Within r2SCAN, a Nb dopant on a vanadium site (Nb_V) (site 2 of 2) in V2WMoSi8 [P2/m] (1 out of 4) is found to have a lattice constant a of 6.364 Å, a lattice constant b of 3.188 Å, a lattice constant c of 8.458 Å, a mean distance from the doped site to its 10 nearest neighbours of 2.634 Å and a change in volume per atom of 2.026 %.

Within PBEsol, Ti2Nb3N5 [I4/mmm] is found to have a volume of 10.1 Å³ per atom.

In substituting for Ge (site 1 of 2) in Pd2Ge [P31m] (1 in 9) was studied in TM, where its density of states within about 0.4 eV of the Fermi level equals 0.282 states/eV per atom.

Within HSE06, a neutral Se-on-S antisite (site 4 of 5) in Mg2Pb5S5Se2 [Cm] (42-atom cell, from the pure elements) is found to have a defect formation energy of 0.04 eV.

Within LDA, the (0001) facet of ordered Si0.5Ge0.5 [P-6m2] (19.3 Å film with H-terminated surfaces) is found to have an electron affinity of 3.94 eV.

Rb2TeCl2Br4 [I4/m] was studied in rev-vdW-DF2 (remark: doubtful: it includes the strain energy of another functional's geometry), where its energy of formation equals -1.37 eV per atom.

Within r2SCAN, the (001) surface of RuRh2 [I4/mmm] (22.7 Å film) is found to have a work function of 4.79 eV.

Within PBEsol, Zr4NiBi2 [I4/mcm] (remark: without LO-TO splitting) is found to have a top optical phonon of 274 cm⁻¹.